First-principles data

r2SCAN meta-GGA gives the Ni₂Fe₃(100) surface (No. 53) (8.0 Å thick film) a work function φ of 4.82 eV.

mBEEF gives a two-dimensional crystal of HgTeCl (No. 2) (4-layer slab) an ionization potential of 5.70 eV.

WC gives Zn4CuNiSe8 (F-43m) a mean density of states in a window of roughly ±0.4 eV centred on EF of 0.772 states/eV per atom.

PET-OMat-S (machine-learned potential) gives the ZnCoRhMn(110) surface (No. 216) (8.2 Å thick film) a γ_surf of 1.74 J/m2.

r2SCAN+rVV10 gives Ni₃Pt₂Fe₄Mn (No. 99) (remark: doubtful: it includes the strain energy of another functional's geometry) a formation energy of -0.20 eV per atom.

r2SCAN+SOC predicts that IrCu2Al4 (Cmmm) (remark: doubtful: it includes the strain energy of another functional's geometry) has a formation energy of -0.52 eV per atom.

HSE06+D3(BJ) gives a bromine-for-selenium substitution (site 2 of 4) in Ga₃In₅Se₄S₄ (No. 1) (site fraction 1/8) (remark: doubtful: a missing or small moment may come from starting with too little spin, or none) a total magnetization of the cell of 0.000 μ_B and a largest local magnetic moment (spin contribution) of 0.000 μ_B.

DFT (PBEsol) gives the VTa₃Hf₂C₆(100) surface (No. 12) (9.4 Å thick film) a work function φ of 3.72 eV.